[r2SCAN+rVV10] (101) face of α-cristobalite (SiO₂) bearing 4.9 single silanols (≡Si–OH) per square nanometre, reaction O-H* + Ta(OMe)5 → O-Ta(OMe)4* + MeOH (first ligand exchange), periodic cell with a 1.63 nm² cross section: TS bond length of the new H-O bond = 1.21 Å, TS bond length of the new Ta-O bond = 2.24 Å, TS bond length of the scissile O-H bond = 1.18 Å, TS bond length of the scissile Ta-O bond = 2.11 Å